Calculated properties

Q: What does rev-vdW-DF2 give for the reaction ZrBr4(g) + 3 Al(CH3)3(g) → ZrAl3(s) + 5/2 C2H6(g) + 4 CH3Br(g) (remark: this method missed its lab check, putting depositions too far uphill)?
A: The reaction energy (electronic) is 2.35 eV, the Gibbs reaction energy at 200 °C, all gases at 1 bar each is 2.11 eV, the Gibbs reaction energy at 300 °C, all gases at 1 bar each is 2.01 eV and the Gibbs reaction energy at 400 °C, all gases at 1 bar each is 1.93 eV.

Task: estimate the PBEsol ΔSCF on r2SCAN+rVV10 geometries result for a C atom (in C6H5CoO; bonded to O and Co, and to Pd of the surface) of the adsorbed product of the step CoCp(CO)2 → Co(C5H5)(CO)* + CO* on adsorbate-free Pd(111) (adsorbed at an areal density of 0.95/nm²) (remark: its lab check passed, but had no case like this; may be in another magnetic state; the product may have lower forms).
Answer: C 1s binding energy (referenced to the Fermi level, calibrated to one measured line) 285.74 eV